r²SCAN gives Sc3NiZn2 (space group P4/mmm, #123) a density of states within about 0.2 eV of the Fermi level of 0.684 states/eV per atom.

r²SCAN predicts that a (001) film of LaPdGe2 (about 9 Å thick) has a density of states within about 0.2 eV of the Fermi level of 0.438 states/eV per atom.

r²SCAN predicts that a (001) film of ordered Sc0.6Ga0.4N (slab thickness ca. 8 Å, Miller indices {110} in the underlying cubic lattice, P substitution at the outermost N positions) has a density of states within about 0.2 eV of the Fermi level of 0.215 states/eV per atom.

HSE predicts that CaIr2B2 (space group Fddd, #70) has a density of states within about 0.2 eV of the Fermi level of 0.107 states/eV per atom.

WC gives a (11-20) film of Hf3TiP4 (about 7 Å thick) a density of states within about 0.2 eV of the Fermi level of 0.599 states/eV per atom.

vdW-DF-cx predicts that the (010) surface of Ba2CoN2 (space group C2/m) (8.4 Å film) has a density of states within about 0.2 eV of the Fermi level of 0.630 states/eV per atom, a spin polarisation near the Fermi level of -21.87 % and a largest spin moment on one atom of 0.833 μB.

LDA (VWN)+SOC gives Lu2SnCl2 (space group P-3m1) a density of states within about 0.2 eV of the Fermi level of 0.222 states/eV per atom.

HSE gives a (110) film of FeCo5Al4 (ca. 8 Å thick, outermost aluminum exchanged for tin) a density of states within about 0.2 eV of the Fermi level of 0.261 states/eV per atom, a spin polarisation near the Fermi level of -6.93 % and a largest spin moment on one atom of 3.259 μB.

r²SCAN gives a (001)-oriented Rh2MoO6 surface (space group P4_2/mnm, #136) (slab thickness = 18.0 Å) a density of states within about 0.2 eV of the Fermi level of 0.339 states/eV per atom.

vdW-DF-cx predicts that a (001) film of ZrWSi (about 8 Å thick (on the ordered crystal's own axes), with Ti for the outermost Zr) has a density of states within about 0.2 eV of the Fermi level of 0.687 states/eV per atom.

HSE gives a (101)-oriented Cr8Rh surface (space group I4/mmm, #139) (slab thickness = 10.8 Å) a density of states within about 0.2 eV of the Fermi level of 0.604 states/eV per atom.

r²SCAN gives a sheet of titanium ditelluride (space group R-3m, #166) (thickness of 4 layers) a density of states within about 0.2 eV of the Fermi level of 0.406 states/eV per atom.

DFT-LDA gives a (100) film of platinum silicide (ca. 8 Å thick, outermost silicon exchanged for germanium) a density of states within about 0.2 eV of the Fermi level of 0.439 states/eV per atom.

BEEF-vdW predicts that a (10-11) film of Ti4Mo3 (slab thickness ca. 11 Å, Miller indices {433} in the underlying cubic lattice, Ta substitution at the outermost Ti positions) has a density of states within about 0.2 eV of the Fermi level of 1.528 states/eV per atom.

r²SCAN gives a (110) film of Pd8ZnIn2 (about 12 Å thick (on the ordered crystal's own axes)) a density of states within about 0.2 eV of the Fermi level of 0.394 states/eV per atom.

r²SCAN predicts that a (110)-oriented Rh4Cu surface (space group I4/m, #87) (slab thickness = 12.6 Å) has a density of states within about 0.2 eV of the Fermi level of 1.291 states/eV per atom.